Computed values

At the DFT-r2SCAN level, LiBaPd intermetallic in No. 129 shows an energy of formation of -0.40 eV/atom.